Computed values

- CuPd2Sn (space group P4/mmm): DFT (PBEsol) incompressibility 167 GPa
- LaYLuAlO6 (space group R3): SevenNet-l3i5 (machine-learned potential) incompressibility 150 GPa
- BaSrAuZn (space group R3m): SevenNet-l3i5 (machine-learned potential) incompressibility 13 GPa
- ScTiW (space group Imma): DFT (PBEsol) incompressibility 130 GPa
- Cs2PdSe2 (space group Immm): PET-OMAD-S (machine-learned potential) incompressibility 27 GPa
- LuZr3In2 (space group P-3m1): HSE06 hybrid DFT incompressibility 90 GPa
- ScCu4In (space group F-43m): DFT (PBEsol) incompressibility 130 GPa
- LaGaAl3 (space group I4mm): DFT (PBEsol) incompressibility 77 GPa
- In2AlP2As (space group I-4m2): PET-OMAD-S+D3(BJ) (machine-learned potential) incompressibility 72 GPa
- ZrCuIn (space group P63mc): HSEsol incompressibility 116 GPa
- ZnTiF6 (space group Fm-3m): DFT (PBEsol) incompressibility 93 GPa
- BaSrPdAg (space group Amm2): DFT (PBEsol) incompressibility 33 GPa
- Ru3InSi2 (space group P4/mmm): PET-MAD-S 1.6 (machine-learned potential) incompressibility 193 GPa
- MnHfN2 (space group P3m1): DFT (PBEsol) incompressibility 266 GPa
- RhPdZnGa (space group F-43m): DFT (PBEsol) incompressibility 191 GPa
- V8TeSe3 (space group I4mm): rVV10 incompressibility 70 GPa